First-principles data

compound  space group  functional  result
ordered In0.5Al0.5Sb  P-4m2  Boltzmann equation in r2SCAN  proportion of κ_L due to wave-like phonon tunnelling at room temperature (Boltzmann equation, r2SCAN) 0.21 %; r2SCAN Boltzmann-transport lattice thermal conductivity anisotropy (highest/lowest direction) at room temperature 1.30; 300 K lattice thermal conductivity (LTC) in the lowest-κ direction from r2SCAN Boltzmann transport calculations 14.26 W/mK; mean relative spectral width of the phonon modes at room temperature from Boltzmann transport theory at the r²SCAN level 0.51 %; average lattice thermal conductivity at room temperature (r2SCAN) 17.1 W/mK
Ba2V3O8(OH)  P21/m  r2SCAN+U  E_form -2.73 eV atom⁻¹
half-Heusler ZrPdSn  -  r2SCAN  a-axis lattice thermal conductivity at room temperature (r2SCAN, phonon BTE) 15.15 W/mK; r2SCAN lattice thermal conductivity κ_L in the b direction at room temperature from the phonon Boltzmann equation 15.15 W/mK; κ_L along c at room temperature (r2SCAN-BTE) 15.15 W/mK; phonon MFP at 50% of cumulative κ_L at room temperature from the Boltzmann transport equation with r2SCAN 46.7 nm; directionally averaged lattice thermal conductivity κ_l at room temperature for a monoisotopic composition (Peierls–Boltzmann equation, r2SCAN) 16.32 W/mK; fractional four-phonon contribution to the inverse lifetime of heat-carrying phonons at room temperature from Boltzmann transport theory at the r2SCAN level 5.2 %
Ag2MnGeSe4  I-4  r2SCAN, with PBEsol+U's ε∞  highest zone-centre vibrational frequency including the LO shift 271 cm^-1
Ti3Zn2Al2  Cmmm  r2SCAN  spectral bandwidth of optical hyperbolicity 0.00 eV; C* (CIE L*C*h) 4; lightness index L* 78.2; a* 0.00; CIE 1976 colour parameter b* 4; lowest plasma energy ħω_p over all polarisations 1.44 eV
BaMn4Cl12  Im-3  r2SCAN+U+rVV10  average volume per atom 24.0 Å3/atom
rhombohedral GeSe  R3m  r2SCAN+rVV10  magnetic moment per atom 0.00 μB per atom
CrSiS3  R-3  HSE06  calculated E_g^dir 2.52 eV
K6Ti2O7  P21/c  HSE06  calculated bandgap energy 4.95 eV
Rb2Te2  Pbam  HSE06  calculated E_g^dir 1.73 eV
TlCu2Te2  I4/mmm  r2SCAN+rVV10  average volume per atom 24.3 Å3/atom
Y5Ge4  Cmce  r2SCAN  E_form -0.99 eV atom⁻¹